First-principles data

clean (111) facet of Cu, bis(2,4-dimethylpentadienyl)ruthenium adsorbed on a full inhibitor layer of aniline (bound by aniline → C6H6N* + ½ H2; 5.4 per nm²), less one molecule per cell,, cell footprint 1.48 nm²; r2SCAN+rVV10; d_min(C_molecule–H_inhibitor) 2.51 Å; Δz of the precursor's Ru from the undisturbed layer's top heavy atom, positive above it 3.6 Å; Q_Bader(adsorbate) 0.01 e
bare Ru(0001), reaction Rh(acac)3 → Rh(acac)2* + acac* (Rh(acac)3 = tris(acetylacetonato)rhodium), 1.57 nm² cell; rev-vdW-DF2//r2SCAN+rVV10 (remark: r2SCAN+rVV10 missed its lab check on barriers; crowded by its periodic images; from a constrained structure, not a true saddle; the adsorbed molecule has a nearly broken bond); barrier height measured from the adsorbed state 0.89 eV
m-HfO2(-111) with surface hydroxyls present as bridging OH (2.3 nm⁻²) and terminal OH (2.3 nm⁻²), reaction Hf(NMe2)4 → Hf(NMe2)3* + NMe2* (Hf(NMe2)4 = tetrakis(dimethylamido)hafnium) at a full inhibitor layer of aniline (bound by aniline + OH* → C6H6N* + H2O; 4.6 per nm²), less one molecule per cell,, cell footprint 1.31 nm²; ωB97M-V//r2SCAN+rVV10 (remark: not checked against measurements; from a constrained structure, not a true saddle); ETS relative to the separated reactants 3.05 eV; barrier height measured from the adsorbed state 3.92 eV; increase in TS energy caused by the inhibitor, relative to the uninhibited surface, each at its best site 5.58 eV
bare W(110), reaction HfCl4 → HfCl3* + Cl* at a full inhibitor layer of FC6H4NH2 (bound by FC6H4NH2 → C6H5NF* + ½ H2; 2.7 per nm²), less one molecule per cell,, 1.48 nm² cell; optB88-vdW//r2SCAN+rVV10 (remark: not checked against measurements; from a constrained structure, not a true saddle); ETS relative to the separated reactants -2.87 eV; increase in TS energy caused by the inhibitor, relative to the uninhibited surface, each at its best site -0.43 eV
dried amorphous SiO2, with strained, exposed Si and 1.4 free OH per nm², reaction [C4H9S]* + Ru(tmm)(CO)3 → [C4H9S]Ru(tmm)(CO)2* + CO (Ru(tmm)(CO)3 = tricarbonyl(trimethylenemethane)ruthenium) at a full inhibitor layer of butanethiol (bound by BuSH → C4H9S* + H*; 0.7 per nm²), 1.45 nm² cell; rev-vdW-DF2//r2SCAN+rVV10 (remark: not checked against measurements; an unconfirmed saddle; one patch of a glass that a learned potential made; the slab has a lower form); ETS relative to the separated reactants 1.20 eV
OH-terminated amorphous Al2O3 (7.2 OH nm⁻²), WCl5 adsorbed on a full inhibitor layer of bis(dimethylamino)dimethylsilane (bound by SiMe2(NMe2)2 + H* → SiC4H12N* + C2H7N; 1.8 per nm²), 1.11 nm² slab cell, gas phase at 10 Pa; transition-state theory on r2SCAN+rVV10 (remark: not checked against measurements; it binds more strongly between the inhibitors; one patch of a glass that a learned potential made; rates may be too high at low temperature; the slab has a lower form; with estimated vibrations); log10 of the equilibrium fractional coverage of the molecular (non-dissociated) precursor state at 400 °C, ignoring its reactions -7.7
Si(100)-(2×1) with one OH and one H on each dimer, all OH on the same side of the row, versus amorphous SiO2 with 4.1 OH per nm², initial uptake of tricarbonyl(trimethylenemethane)ruthenium with no inhibitor, precursor partial pressure 10 Pa; transition-state theory on rev-vdW-DF2//r2SCAN+rVV10 (no better than guessing on published processes) (remark: this method missed its lab check on sticking probabilities; first steps on ideal surfaces, not a film's selectivity; one patch of a glass that a learned potential made; the limits are for a further step that takes 1 s or no time; the reference surface relaxed to a lower form; the slab has a lower form; this approach missed its lab check on selectivity); lower limit of log10 of the uptake rate on hydroxylated Si over that on SiO2 (150 °C) -5.0; lower limit of log10 of the uptake rate on hydroxylated Si over that on SiO2 (250 °C) -6.6; lower limit of log10 of the uptake rate on hydroxylated Si over that on SiO2 (350 °C) -6.9; upper limit of log10 of the uptake rate on hydroxylated Si over that on SiO2 (150 °C) -2.7; upper limit of log10 of the uptake rate on hydroxylated Si over that on SiO2 (250 °C) 0.1; upper limit of log10 of the uptake rate on hydroxylated Si over that on SiO2 (350 °C) 2.2
a-Si3N4 with 4.3 NH2/nm² and 4.3 NH/nm², reaction [C8H17O3P]H* + HfCl4 → [C8H17O3P]HfCl3* + HCl at a full inhibitor layer of octylphosphonic acid (bound by OctPO3H2 + NH2* → PC8H18O3* + NH3; 4.3 per nm²), less one molecule per cell,, 1.16 nm² slab cell, gas phase at 10 Pa; transition-state theory on rev-vdW-DF2//r2SCAN+rVV10 (remark: not checked against measurements; a chelated product may be lower; from a constrained structure, not a true saddle; its edge-sharing tetrahedra may be unusually reactive; one patch of a glass that a learned potential made; the reference layer relaxed to a lower form; the separated products may be too high; the slab has a lower form; the top may be a constrained point on the way into the layer; with estimated vibrations); base-10 logarithm of the per-site net rate in s⁻¹ at 150 °C, assuming no competing reactions -1.5; base-10 logarithm of the per-site net rate in s⁻¹ at 250 °C, assuming no competing reactions -1.3; base-10 logarithm of the per-site net rate in s⁻¹ at 350 °C, assuming no competing reactions -1.2